[Ge(H3SiO4)(OH)4]⁻ = [Ge(H2SiO4)(OH)4]²⁻ + H⁺ (aqueous) (ligand, in any protonation state: silicate) was studied in DLPNO-CCSD(T)/CBS//B3LYP-D4 plus ωB97M-V/SMD solvation with no outer waters and a literature proton hydration energy (remark: the same calculation in ωB97M-V/SMD missed its lab check; the method's mean absolute error on like measurements is 4.4 log units), where its pK_a at 25 °C equals 18.0.
the aqueous equilibrium [Sn(C3H4N2)(H2O)3]²⁺ ⇌ [Sn(C3H4N2)(OH)(H2O)2]⁺ + H⁺ (ligand, in any protonation state: pyrazole) was studied in ωB97M-V/SMD//B3LYP-D4 with 12 explicit outer waters plus a DLPNO-CCSD(T) correction found without them (remark: the same calculation in ωB97M-V/SMD missed its lab check; the method's mean absolute error on like measurements is 1.9 log units), where its pK_a at 25 °C equals 1.3.
the aqueous-phase deprotonation reaction [Cd(C6H5N3)(H2O)5]²⁺ → [Cd(C6H4N3)(H2O)5]⁺ + H⁺ (ligand, in any protonation state: benzotriazole) was studied in r2SCAN-D4/SMD//B3LYP-D4 with no outer waters and a literature proton hydration energy (remark: the same calculation in ωB97M-V/SMD missed its lab check; the method's mean absolute error on like measurements is 4.0 log units), where its pK_a at 25 °C equals 4.9.
H⁺ release from aqueous [Ni(C2H7O7P2)(H2O)5]⁺ with elimination of H2O to form dissolved [Ni(C2H6O7P2)(H2O)4] (ligand, in any protonation state: 1-hydroxyethane-1,1-diphosphonate) was studied in PBE0-D3(BJ)/SMD//B3LYP-D4 with no outer waters and a literature proton hydration energy (remark: the same calculation in ωB97M-V/SMD missed its lab check; the method's mean absolute error on like measurements is 4.1 log units), where its pK_a at 25 °C equals -3.1.
the aqueous-phase deprotonation reaction [Fe(C4H5O6)(H2O)4]²⁺ → [Fe(C4H4O6)(H2O)4]⁺ + H⁺ (ligand, in any protonation state: L-tartrate) was studied in r2SCAN-D4/SMD//B3LYP-D4 with no outer waters and a literature proton hydration energy (remark: the same calculation in ωB97M-V/SMD missed its lab check; the method's mean absolute error on like measurements is 4.0 log units), where its pK_a at 25 °C equals -8.0.
the aqueous equilibrium C2H7NO ⇌ C2H6NO⁻ + H⁺ (ligand, in any protonation state: ethanolamine) was studied in PBE0-D3(BJ)/SMD//B3LYP-D4 with no outer waters and a literature proton hydration energy (remark: the same calculation in ωB97M-V/SMD missed its lab check; the method's mean absolute error on like measurements is 3.8 log units), where its pK_a at 25 °C equals 26.2.
Within ωB97M-V/SMD//B3LYP-D4 with no outer waters and a literature proton hydration energy, the reaction [HfF2(OH)2(H2O)2](aq) ⇌ [HfF2(OH)3(H2O)]⁻(aq) + H⁺(aq) (remark: this method missed its lab check; the method's mean absolute error on like measurements is 4.1 log units) is found to have a pK_a at 25 °C of 6.2 and a standard reaction Gibbs energy at 25 °C of 35.3 kJ/mol.
Within ωB97M-V/SMD//B3LYP-D4 with 12 explicit outer waters plus a DLPNO-CCSD(T) correction found without them, H⁺ release from aqueous [Zn(HSO4)(H2O)5]⁺ to form dissolved [Zn(SO4)(H2O)5] (ligand, in any protonation state: sulfate) (remark: the same calculation in ωB97M-V/SMD missed its lab check; the method's mean absolute error on like measurements is 1.9 log units) is found to have a pK_a at 25 °C of -0.5.